We ran PET-OMAD-S (machine-learned potential) on NaSnAs (P6$_{3}$mc) and found that its single-crystal elastic constant C44 is 12.32 GPa, its Poisson's ratio ν$_{H}$ in the Hill approximation is 0.260, its longitudinal wave velocity of the polycrystalline aggregate is 3.314 km s⁻¹, its polycrystalline shear wave velocity is 1.889 km s⁻¹ and its Debye temperature from elastic wave velocities is 208.8 K.

When In$_{2}$AlP$_{2}$As (P3m1) is calculated with GFN1-xTB (tight binding), the single-crystal elastic constant C44 is 18.51 GPa, the Poisson's ratio ν$_{H}$ in the Hill approximation is 0.350, the hardness (Vickers, empirical estimate) is 3.251 GPa, the longitudinal wave velocity of the polycrystalline aggregate is 4.581 km s⁻¹, the polycrystalline shear wave velocity is 2.202 km s⁻¹ and the Debye temperature from elastic wave velocities is 253.7 K.

When WGeV (I4mm) is calculated with SevenNet-l3i5 (machine-learned potential), the single-crystal elastic constant C44 is 59.43 GPa, the Poisson's ratio ν$_{H}$ in the Hill approximation is 0.384, the longitudinal wave velocity of the polycrystalline aggregate is 4.448 km s⁻¹, the polycrystalline shear wave velocity is 1.929 km s⁻¹ and the Debye temperature from elastic wave velocities is 265.2 K.

We ran PET-OMAD-S (machine-learned potential) on VNbC (P3m1) and found that its single-crystal elastic constant C44 is 44.95 GPa, its Poisson's ratio ν$_{H}$ in the Hill approximation is 0.349, its longitudinal wave velocity of the polycrystalline aggregate is 6.466 km s⁻¹, its polycrystalline shear wave velocity is 3.116 km s⁻¹ and its Debye temperature from elastic wave velocities is 452.8 K.